MnFeNi₆ [P4/mmm] (+3% uniaxial strain parallel to [001]) was studied in PBEsol, where its density of states within about 0.2 eV of the Fermi energy equals 0.732 states/eV per atom, its spin polarization ratio near the Fermi energy equals -33.43 % and its highest spin moment of any atom equals 3.053 μB. A freestanding sheet of SnSeTe was studied in PW91, where its density of states within about 0.2 eV of the Fermi energy equals 0.731 states/eV per atom.